PBEsol on HSE06 geometries gives Ca on Hf's site next to interstitial Cu in monoclinic HfO2 (space group P21/c) (charge +2, spin 1/2, about C1 symmetry, nucleus: Ca with 7 O at 2.18 to 2.39 Å and 1 Cu at 2.56 Å, part of the defect, 2.37 Å from the atom with the most spin) (remark: the isotropic part lacks core polarization) an a_iso for calcium-43 of -0.94 MHz and an anisotropic ⁴³Ca hyperfine constant b (A∥ = a + 2b) of -1.26 MHz.